Computed values

According to crystal optics for second-harmonic generation (r²SCAN's bands, shifted to HSE06's gap), BaS3 (P-42_1m, tetragonal) (wavelength: 1550) has a walk-off angle along the optimal phase-matching direction at 1550 nm of 3.7 degrees, a birefringence (λ = 1550 nm) of 0.140 and a shortest phase-matching SHG output wavelength of 523 nm.